Computed values

compound & symmetry & case & functional & average nearest-neighbor outward relaxation at the defect site [angstrom] & largest host-atom relaxation distance [angstrom] \\
\hline
GeSi2C2Sn & P3m1 & neutral Sn antisite on the Ge site (Sn(Ge)), 24-atom cell & PBEsol & 0.133 & 0.155 \\
InGaAl2N4 & I-4 & neutral In vacancy, 32-atom cell & PBE & 0.275 & 0.282 \\
Co2ZrSi2 & I4/mmm & neutral Si antisite on the Zr site (Si(Zr)), 25-atom cell & PBEsol & 0.001 & 0.061 \\
rutile TiO2 & P42/mnm & neutral O vacancy, 48-atom cell & PBE & 0.315 & 0.345 \\
SnGe3 & P63mc & neutral vacant Ge site (Vac(Ge)) (next to 1 Ge and 3 Sn), 32-atom cell & PBEsol & -0.457 & 0.499 \\
SiGe & R-3m & neutral Ge antisite on the Si site (Ge(Si)), 64-atom cell & PBEsol & 0.039 & 0.039 \\
BaSrTi2O6 & P4mm & neutral O vacancy (site 1 of 4), 30-atom cell & PBE & 0.133 & 0.166 \\
half-Heusler TiPtGe & F-43m & neutral Ti-on-Pt antisite, 48-atom cell & PBEsol & 0.008 & 0.041 \\
matlockite-type BaFCl & - & neutral vacant F site (Vac(F)), 24-atom cell & r2SCAN & 0.024 & 0.024 \\
InAlAsP & Pmm2 & neutral As vacancy, 32-atom cell & PBEsol & -0.242 & 0.531 \\
Mg2SnSiN4 & I-4 & neutral Mg vacancy (site 2 of 2), 40-atom cell & PBE & 0.212 & 0.213 \\
Sc2InN3 & P-3m1 & neutral vacant N site (Vac(N)) (next to 3 In and 3 Sc), 24-atom cell & PBEsol & 0.029 & 0.085 \\
Hf2ZrSe3Te3 & P3m1 & neutral vacant Zr site (Vac(Zr)), 36-atom cell & PBE+D3(BJ) & 0.061 & 0.377 \\
SrTiO3 & Amm2 & neutral vacant Ti site (Vac(Ti)), 30-atom cell & PBE & 0.123 & 0.256 \\
MgCdTe2 & P3m1 & neutral vacant Mg site (Vac(Mg)), 36-atom cell & PBEsol & -0.253 & 0.308 \\
Y3ScIn4Al4N12 & P3m1 & neutral In vacancy (site 1 of 2), 24-atom cell & PBEsol & 0.106 & 0.224 \\
GeSi4 & R-3m & neutral vacant Si site (Vac(Si)) (site 2 of 4), 30-atom cell & PBE & -0.173 & 0.401 \\
LiRh2Si2 & P4/mbm & neutral Li-on-Si antisite, 30-atom cell & r2SCAN & 0.008 & 0.202 \\
Pt3TeSe5 & P3m1 & neutral vacant Se site (Vac(Se)) (site 5 of 5), 36-atom cell & PBE+D3(BJ) & 0.015 & 0.104 \\
RbBr & P4/mmm & neutral Rb vacancy, under +1% of biaxial strain in the (001) plane, 32-atom cell & LDA & 0.101 & 0.203 \\
InGaP2 & P3m1 & neutral In antisite on the P site (In(P)) (next to 3 Ga and 1 In), 36-atom cell & r2SCAN & 0.178 & 0.203 \\
LiH & R-3m & neutral vacant H site (Vac(H)), under -2.4% of biaxial strain in the (111) plane, 54-atom cell & PBEsol & 0.043 & 0.044 \\
TiTaAl6 & P4/mmm & neutral Al antisite on the Ta site (Al(Ta)), 32-atom cell & PBE & 0.028 & 0.055 \\
HfTiO4 & P-421m & neutral Ti antisite on the Hf site (Ti(Hf)), 24-atom cell & PBE & -0.079 & 0.216 \\